DFT results

## Ni_5 on TiN(111):O, with O in all sites of the next N layer, lowest-energy structure found, unreacted with the surface
RPBE results
remark: the same calculation in r2SCAN+rVV10 missed its lab check; an idealized termination
energy gain per atom on clustering of isolated adatoms (positive if clustering is favourable): 0.68 eV
energy to remove one atom from the cluster as an isolated adatom: 0.69 eV
per-atom energy with the bulk metal as zero: 1.54 eV
average binding energy per atom of the supported cluster, free-atom reference (positive = bound): 2.59 eV

## Re_3 cluster adsorbed on W(110), lowest-energy structure found, unreacted with the surface
PBEsol results
remark: the same calculation in r2SCAN+rVV10 missed its lab check
energy gain per atom on clustering of isolated adatoms (positive if clustering is favourable): 0.12 eV
energy to remove one atom from the cluster as an isolated adatom: 0.41 eV
per-atom energy with the bulk metal as zero: 1.04 eV
average binding energy per atom of the supported cluster, free-atom reference (positive = bound): 7.75 eV